Calculated properties

tetragonal B5N2P2As [#119], at a pressure of 7.5 GPa; B3PW91; computed band-gap energy 1.52 eV
monoclinic Rb2AuCuSe2 [#12], +2% [100] uniaxial strain, lateral dimensions fixed; HSE; computed band-gap energy 2.32 eV